Calculated properties

When BiCd(OH)Te2·5H2O (space group Cm, #8) is calculated with optB86b-vdW, the total magnetic moment per atom is 0.00 μB/atom.
When Sc3GaO (space group Pm-3m, #221) (spin-orbit: if heavy) is calculated with linear response in r2SCAN, the r2SCAN electron-phonon coupling constant λ including any spin-orbit correction is 0.38.
We ran r2SCAN+rVV10 on 2H-WSeS (space group P63mc) and found that its calculated density is 8.45 g/cm³, its energy relative to the most stable decomposition products is 7 meV per atom and its atomization energy per atom is 5.48 eV/atom.
When BeAs2 (space group C2/c, #15) is calculated with HSE06, the computed direct band gap is 1.01 eV.